Formula & Symmetry & Functional & Result \\
\hline
La$_6$Bi$_3$Sb$_2$Se & C2/m & r2SCAN+rVV10 & density of electronic states at ε$_F$ 0.23 per eV per atom \\
AgNpCl$_6$ & R-3 & r2SCAN+rVV10 & CBM effective mass 5.80 m_e \\
Y$_2$MgF$_8$ & C2/m & r2SCAN with spin–orbit coupling & VB spin splitting 0.00 meV; coefficient α of the SOC-induced valence-band spin splitting 0.00 eV Å; conduction-band spin splitting Δ$_c$ 0.00 meV; conduction-band spin-splitting coefficient α 0.00 eV Å \\
Fe$_{19}$Si$_{12}$O$_{48}$ & P-1 & r2SCAN+U & average Fe Bader charge 1.76 e; average Si Bader charge 3.30 e; average O Bader charge -1.52 e \\